Computed values

## Sr₂TeI₂ (No. 164)
optB88-vdW results
remark: without LO-TO splitting
highest Γ-point phonon frequency: 158 cm^-1